First-principles data

Compound & Space group & System & Functional & Remark & Energy relative to the parallel start [meV per Co atom] \\
\hline
Rh4CoSi2 & R-3m & spins up-up-down & HSE12s & doubtful & -37.95 \\
Rh$_{5}$Co & P2/m & two-up, one-down spin sequence & r²SCAN & doubtful & 78.68 \\
CoPtPdCu & P4mm & 120° magnetic spiral & GGA-PBEsol & doubtful & 219.7 \\
HfZr$_{3}$Co$_{4}$Pt$_{4}$In$_{4}$ & P$\bar{4}$3m & ↑↑↓↓ & GGA-PBEsol & doubtful & 4.663 \\
Ir$_{5}$Co & Amm2 & 90° magnetic spiral & BLYP & doubtful & 10.80 \\
CoO & F-43m & spins tetrahedral & r²SCAN & doubtful & -121.9 \\
BaCoSeSO8 & Cm & spins 120° spiral & GGA-PBEsol & doubtful & -46.55 \\
Ca3CoO & Pm-3m & spins 120° spiral & HISS & doubtful & 35.91 \\